Calculated properties

amorphous Al2O3 with 7.2 OH per nm², Al atom (bonded to 3 C, and to O of the surface) of intact adsorbed AlMe3, coverage 0.90 per nm² by HSE06 ΔSCF on r2SCAN+rVV10 geometries (remark: its lab check passed, but had no case like this; one small patch, and a learned potential made the glass; the surface is metastable, as it has a lower form; its calibration, in a metal, may not carry over; at best metastable, as a reacted form is lower; a bond of the surface opens) → core-level Al 2p3/2 binding energy (from the vacuum level of the adsorbate-free surface, calibrated to one measured line) 76.92 eV